DFT results

Within PBEsol on HSE06 geometries, a defect pair of an Y substitutional on Hf and a C substitutional on O in ferroelectric orthorhombic HfO2 (charge 0, spin 1/2, on the O site with 4 Hf at a mean 2.18 Å, about C1 symmetry, nucleus: Y with 7 O at 2.16 to 3.00 Å and 1 C at 2.59 Å, part of the defect, 2.59 Å from the atom with the most spin) (remark: the electron may be partly the host's own; the isotropic part lacks core polarization) is found to have an isotropic part of the ⁸⁹Y hyperfine tensor of -8.39 MHz and an anisotropic ⁸⁹Y hyperfine parameter b (A∥ = a + 2b) of -2.81 MHz.

Within r2SCAN, a N substitutional on O in baddeleyite (ZrO2) (O site in a shell of 3 Zr, mean radius 2.09 Å, charge states +4 and +3 with net moments of 1 μB and 0 μB respectively, the +3 state being metastable) (remark: it has rearranged away from the named sites; one charge is never the lowest (negative U); the host also self-traps holes; such energies were too low in their lab check) is found to have a Franck-Condon photoionization energy for hole release from charge +4 of 2.66 eV.